{"formula": "β-Ga2O3", "sg": "C2/m", "case": "C on O's site next to Hf on Ga's site, in its lowest form at each charge", "xc": "DD-r2SCAN", "remark": "the pair may not be bound; its two charges lie on unlike sites or axes; not checked against measurements", "(+1/-1) transition level above the valence band [eV]": 3.94, "pressure coefficient of ε(+1/-1) − EV [meV/GPa]": 17, "d(EC − ET)/dp, +1/-1 level [meV/GPa]": 28}
{"formula": "SiH3(NMe2) adsorbed on fluorinated hexagonal La2O3(0001), with 15.0 F per nm²", "case": "coverage 0.83 per nm², intact", "xc": "r2SCAN+rVV10", "remark": "not checked against measurements; one of several forms of this termination; the surface is metastable, as it has a lower form", "adsorption energy, negative when adsorption is favourable [eV]": -1.01}
{"formula": "gaseous SbI3", "case": "name: antimony triiodide", "xc": "binary-encounter-Bethe (BEB) theory on Hartree-Fock orbitals with an ωB97M-V threshold", "remark": "this method missed its lab check", "peak electron-impact TICS [Å²]": 19.9}
{"formula": "cubic rocksalt (B1) AlN with magnesium and zirconium substituting 25% and 25% of the cations, respectively", "case": "zero external stress, random alloy modelled by one Al24Mg12Zr12N48 SQS", "xc": "DFT (PBEsol)", "remark": "the same calculation in r2SCAN+rVV10 missed its lab check", "relative energy with respect to the wurtzite phase [meV per formula unit]": -75.2}
{"formula": "N3≡Ga• dangling bond near the SiO2/Al0.25Ga0.75N polar-face interfaces", "case": "0.6 Å into the Al0.25Ga0.75N from interface 1, the metal face, (0001), of Al0.25Ga0.75N against SiO2, total charge 0, reaction: among the atoms of Ga-H + HF, a step that breaks Ga-H and O-H and forms Al-F, Ga-O, Ga-O and H-H", "xc": "HSE06 hybrid DFT", "remark": "one path at one site in one model; may include a change elsewhere in the stack; not checked against measurements", "ΔE_rxn [eV]": 0.60}
{"formula": "TiN(111), with a full layer of NH in the places of the next N", "case": "N atom (in C8H24N4Ta; bonded to 2 C and Ta; accepting an H bond from N; one of 4 alike) of the adsorbed product of the step N-H* + Ta(NMe2)5 → N-Ta(NMe2)4* + HNMe2, coverage 1.08 per nm²", "xc": "RPBE ΔSCF on r2SCAN+rVV10 geometries", "remark": "not checked against measurements; an idealized termination; the product may have lower forms; the hole is probably overscreened in this small cell", "core-level N 1s binding-energy shift (relative to N bonded to 2 C and Ta in gaseous Ta(NMe2)5, a mean over 5 such atoms, after adding the adsorbate-free surface's work function) [eV]": -2.14}
{"formula": "amorphous In-Ga-Zn oxide (In:Ga:Zn = 5:1:3)", "case": "O atom (bonded to 3 In and 1 Zn at 2.04 to 2.26 Å), defect-free, quenched sample 5", "xc": "HSE06 on r2SCAN geometries", "remark": "such values missed their lab check; a learned potential made the glass", "¹⁷O quadrupolar coupling constant C_Q [MHz]": 1.73}
{"formula": "added oxygen atom in amorphous TaB2", "case": "in one cell, at the highest saddle of the easiest endless path, with nearby atoms Ta 1.98, Ta 2.00, Ta 2.04, B 2.07, B 2.10 Å away, without zero-point energy", "xc": "r2SCAN meta-GGA", "remark": "not checked against measurements; a saddle's energy may be too low, if the glass itself settled; for H in metallic glasses such barriers are mostly above the measured ones; a learned potential made the glass", "activation energy Qp for permeation from gaseous triplet O2 on a per-atom basis [eV]": 0.59}